* L11 CuNi, (10-10) face, 4.3 Å thick: GGA-PBEsol average distance from each atom to its closest neighbor 2.367 Å, film thickness t from the outermost nuclear positions 3.323 Å, closest atom–atom distance 2.338 Å